hafnium indium nitride HfIn₃N₄ [Pm3̄m, No. 221], (110)-plane biaxial strain: -0.8% | hybrid DFT (HSE06) | lowest ω_opt(Γ) (< 0 if imaginary) 108.0 1/cm
magnesium cadmium sulfide MgCd₂S₃ [P3̄m1, No. 164], (0001)-plane biaxial strain: +3% | DFT (PBEsol) | lowest ω_opt(Γ) (< 0 if imaginary) 75.12 1/cm | direction-averaged optical dielectric constant 7.982 | n_avg (long-wavelength limit, mean over directions) 2.825
YGeNO₂ [Imma, No. 74] | BEEF-vdW | lowest ω_opt(Γ) (< 0 if imaginary) -108.3 1/cm
calcium aluminum oxide Ca₃AlO [Pm3̄m, No. 221], uniaxial strain ∥ [110]: +1%, transverse dimensions constant | hybrid DFT (HSE06) | lowest ω_opt(Γ) (< 0 if imaginary) 150.7 1/cm